Simulation summary

We ran DFT-PBEsol on cassiterite (stannic oxide) (+1.12% shear deformation between [100] and [001]) and found that its orientationally averaged effective hole mass (harmonic average) is 1.387 m_e, its elastic strain energy is 0.435 meV per atom and its shear stress τ is 0.998 GPa.
We ran DFT-r2SCAN on hcp metallic rhodium (space group P63/mmc) (+1% strain along [0001], no Poisson relaxation) and found that its calculated band gap is 0.00 eV. Experiment gives unstrained Rh (phase not stated) a band gap of 0 eV (a metal, no gap).
When Zr4MgGeC2 (space group P-6m2) is calculated with r2SCAN+rVV10 (remark: doubtful: it includes the strain energy of another functional's geometry), the heat of formation is -0.75 eV/atom.
We ran DFT-r2SCAN on AlGaO3 (space group R3c) (biaxially strained by +3.6% in the (0001) plane) and found that its total (electronic + ionic) dielectric constant is 14.5.
We ran PET-OMat-S (machine-learned potential) on TiSi2C3 (space group P3m1) and found that its C44 is 39.60 GPa, its Poisson's ratio from the Hill-averaged bulk and shear moduli is 0.300, its polycrystalline longitudinal sound velocity is 9.354 km s⁻¹, its polycrystalline shear wave velocity is 4.997 km s⁻¹ and its elastic Debye temperature θD is 737.5 K.
We ran PET-OMAD-S (machine-learned potential) on ZnNiPCl (space group I-4m2) (external pressure of 6 GPa) and found that its atomic volume is 15.3 Å³ per atom.
We ran DFT-r2SCAN on ordered Si0.5Sn0.5 (space group Cm) and found that its mean bond length between the Sn site and its 4 nearest neighbours is 2.694 angstrom.
When TiHfCO (space group R3m) is calculated with SevenNet-l3i5 (machine-learned potential), the heat of formation is -1.76 eV/atom.